Calculated properties

MgPd2In3 (Cmcm), (130) surface
functional: DFT-r2SCAN
γ_surf: 1.00 J m⁻²

hexagonal Ti3GaN2 (#194)
functional: DFT-PBEsol
volume per atom: 11.6 A^3/atom

rhombohedral InCdSbTe (#160), (01-18)-oriented surface
functional: band alignment in G0W0 (on r2SCAN's bands)
E_vac − E_VBM at the G0W0 level: 5.60 eV
G0W0 electron affinity of the most stable surface: 4.80 eV

Mg3NbRh4 (Pmmm), interstitial He
functional: DFT-r2SCAN
remark: in a cell of 16 atoms
Eb of one added He atom: -3.43 eV
partial atomic volume of a single added He atom: 9.5 Å3

wurtz-stannite MgCu2SiSe4
functional: the study of doping limits (r2SCAN+rVV10, against HSE06's band edges)
E_CBM − E_pin for n-type doping: 1.38 eV
p-type Fermi-level pinning energy above the valence-band maximum: 0.01 eV

Ga4SnSb2Se (I-42m)
functional: r2SCAN+rVV10
volume per atom: 27.5 A^3/atom

K2Y4Cu4Se9 (C2/m)
functional: DFT-HSE06
computed Eg: 1.53 eV

LiLa3Ge3 (C2/m)
functional: DFT-r2SCAN
modulus of rigidity: 39 GPa
elastic modulus (E): 96 GPa

monoclinic In2Fe2S5 (#13)
functional: r2SCAN+rVV10
remark: the magnetic order is undecided
magnetization M: 0.00 μB per atom

orthorhombic WNb4Se10 (#63)
functional: r2SCAN+rVV10
magnetization M: 0.00 μB per atom

trigonal InSiTe3 (#162), P_i
functional: r2SCAN+rVV10, against HSE06's band edges
position of the defect's donor level below E_CBM: 0.16 eV
acceptor energy level EA measured from the top of the valence band: 0.82 eV
energy separation between the deepest defect level and the nearest band edge: 0.20 eV

hexagonal Pt2Te (#194), S_i
functional: DFT-r2SCAN
remark: sensitive to the k-mesh, with the framework broken
Eb of one added S atom: -0.82 eV